AuSn4(110) surface (space group I4_1/a) (slab thickness = 8.8 Å) was studied in r²SCAN, where its E_vac − E_F equals 4.11 eV.

Within MS1, a neutral Sn-on-Pt antisite in Ta6PtSn (space group Pm-3) (32-atom cell, from the pure elements) is found to have an energy of formation of 1.19 eV.

Within r²SCAN, Y4Zn3Al (space group R-3m) is found to have a unit cell dimension a of 5.059 Å, a lattice constant c of 24.80 Å, a calculated density of 5.244 g/cm3, a mean NN distance of 3.075 Å and a min. internuclear distance of 3.057 Å.

Ba2CuZn (space group P6_3/mmc) was studied in HSE, where its N(E) within ~0.2 eV of E_F equals 0.726 states/eV per atom.